Computed values

1. Sc3Co2 in P-3m1: r2SCAN Bader partial charge averaged over Sc sites 1.31 e, Bader partial charge averaged over Co sites -1.97 e
2. NaCa₂ReN₄ in Pmn2₁, #31: r²SCAN shifted to the HSE06 gap long-wavelength refractive index 2.20, clamped-ion dielectric permittivity ε(∞) 4.84, refractive index at 589 nm 2.30, zero-frequency electronic birefringence Δn(0) 0.049, refractive-index anisotropy at 589 nm 0.060, Abbe number V_d 15